Formula	Space group	Theory	Result
CrTiVSe4	Cm	r²SCAN	nearest neighbours (Ti–Se) 2.52 Å; nearest neighbours (Cr–Se) 2.53 Å; nearest neighbours (V–Se) 2.55 Å
Bi3AsTe2	C2/c	r²SCAN+rVV10	formation energy -0.05 eV/atom
NaFeZr2F11	C2/m	r²SCAN+U	field gradient Vzz (Zr) 6.62 ×10²¹ V/m²; field gradient's asymmetry (Zr) 0.33; quadrupole coupling size (Zr) 28.2 MHz; highest NQR line (Zr) 8.27 MHz
Ca16Mg3Sn13	Amm2	r²SCAN	electrons per atom (filled shells, Sn 5s) 1.7; band centre from the Fermi level (filled shells, Sn 5s) -6.80 eV; electrons per atom (filled shells, Sn 5p) 4.0; band centre from the Fermi level (filled shells, Sn 5p) -1.47 eV
NaMnTiS3	P-1	r²SCAN	nearest neighbours (Mn–S) 2.27 Å; nearest neighbours (Ti–S) 2.47 Å; nearest neighbours (Na–S) 2.86 Å
WPd4	R-3m	r²SCAN	bulk modulus 209 GPa
ordered Mg3.5Zn0.5Pd	P3m1	r²SCAN	reflectance (450 nm) 71 %; reflectance (550 nm) 79 %; reflectance (633 nm) 75 %; reflectance (650 nm) 73 %
Ca2AlCrO5	Ima2	HSE06	calculated band gap 4.02 eV
ZnAl10O16	R3m	r²SCAN shifted to the HSE06 gap	onset of direct absorption at 1 per μm 6.59 eV; calculated onset above band gap 0.18 eV; onset of direct absorption at 10 per μm 7.85 eV; direct absorption at 589 nm 0.00 per μm; efficiency of an ideal solar cell 0.5 μm thick by direct absorption 0.0 %
VF4	Pmna	r²SCAN+U+rVV10 shifted to the HSE06 gap	onset of direct absorption at 1 per μm 4.04 eV; calculated onset above band gap 0.06 eV; onset of direct absorption at 10 per μm 4.86 eV; direct absorption at 589 nm 0.00 per μm; efficiency of an ideal solar cell 0.5 μm thick by direct absorption 0.0 %
MnIO2	R-3m	r²SCAN+U	unscreened plasma energy of free electrons 3.65 eV; least unscreened plasma energy over polarisations 0.51 eV; lowest plasmon 2.67 eV; width of clear window above plasmon 0.00 eV; plasmonic quality −ε1/ε2 at 633 nm 0.93; sunlight absorbed by an opaque piece 48 %
Ag3SAt	P21	r²SCAN+rVV10	formation energy -0.10 eV/atom